Hg5Se4Te (space group I-4m2), +1.5% uniaxial strain along [100], other dimensions held; PBEsol; mean distance to the nearest neighbour 2.695 Å; shortest distance from Se to its first shell of neighbours 2.679 Å; longest distance from Se to its first shell of neighbours 2.692 Å
FePt3Ni2 (space group P2/m), +1.6% biaxial strain in the (001) plane, other dimensions held; PBEsol; mean distance to the nearest neighbour 2.632 Å; shortest distance from Pt to its first shell of neighbours 2.626 Å; longest distance from Pt to its first shell of neighbours 2.721 Å
InScN2 (space group Cm), under uniaxial strain of -3.6% in the [100] direction, other dimensions fixed; PBEsol; mean distance to the nearest neighbour 2.184 Å; shortest distance from In to its first shell of neighbours 2.196 Å; longest distance from In to its first shell of neighbours 2.335 Å
SnHfZn2O6 (space group R3), +2.4% biaxial (11-20) strain at constant perpendicular cell length; PBEsol; mean distance to the nearest neighbour 1.995 Å; shortest distance from O to its first shell of neighbours 1.966 Å; longest distance from O to its first shell of neighbours 2.502 Å
Ga5P2As3 (space group I-4m2), under uniaxial strain of +1% in the [100] direction, other dimensions fixed; PBE; mean distance to the nearest neighbour 2.445 Å; shortest distance from Ga to its first shell of neighbours 2.413 Å; longest distance from Ga to its first shell of neighbours 2.484 Å
Ti3SrBa2O9 (space group Pmm2), under uniaxial strain of +1% in the [100] direction, other dimensions fixed; r2SCAN; mean distance to the nearest neighbour 2.094 Å; shortest distance from Ba to its first shell of neighbours 2.795 Å; longest distance from Ba to its first shell of neighbours 2.897 Å
W3NbS8 (space group Imm2), -3% biaxial (010) strain at constant perpendicular cell length; r²SCAN+D3(BJ); mean distance to the nearest neighbour 2.393 Å; shortest distance from S to its first shell of neighbours 2.387 Å; longest distance from S to its first shell of neighbours 2.428 Å
Pt4GeSi3 (space group Pm), +1% biaxial (010) strain at constant perpendicular cell length; PBEsol; mean distance to the nearest neighbour 2.436 Å; shortest distance from Ge to its first shell of neighbours 2.516 Å; longest distance from Ge to its first shell of neighbours 2.934 Å
Zr2Te3 (space group R-3), under uniaxial strain of +1.5% in the [0001] direction, other dimensions fixed; PBEsol; mean distance to the nearest neighbour 2.878 Å; shortest distance from Te to its first shell of neighbours 2.865 Å; longest distance from Te to its first shell of neighbours 2.929 Å
CoO (space group R-3m), on the lattice of MnO; PBE; mean distance to the nearest neighbour 2.218 Å; mean distance from the Co site to its 6 nearest neighbours 2.218 Å
InSc2YN4 (space group P2/m), applied [100]–[010] shear of +4.5%; PBEsol; mean distance to the nearest neighbour 2.253 Å; shortest distance from N to its first shell of neighbours 2.221 Å; longest distance from N to its first shell of neighbours 2.399 Å
GeWO5 (space group Pmm2), on the lattice of SnWO5; PBEsol; mean distance to the nearest neighbour 1.856 Å; mean distance from the Ge site to its first shell of neighbours 2.145 Å
ZnPbSTe (space group R3m), using the HgZnSTe cell parameters; r2SCAN; mean distance to the nearest neighbour 2.576 Å; mean distance from the Pb site to its 4 nearest neighbours 2.908 Å
CuGaBr4, sheet; PBE; mean distance to the nearest neighbour 2.582 Å; height between the outermost atoms 3.045 Å; lattice constant a 3.809 Å; lattice constant b 6.623 Å; mean distance from the Cu site to its 6 nearest neighbours 2.682 Å
ZrTiO4 (zirconium titanate) (space group Cmmm), applied [100]–[001] shear of +0.75%; PBE; mean distance to the nearest neighbour 2.004 Å; shortest distance from O to its first shell of neighbours 1.976 Å; longest distance from O to its first shell of neighbours 2.129 Å
Ba3PbO (space group Pm-3m), on the lattice of Sr3PbO; PBEsol; mean distance to the nearest neighbour 2.774 Å; mean distance from the Ba site to its 2 nearest neighbours 2.562 Å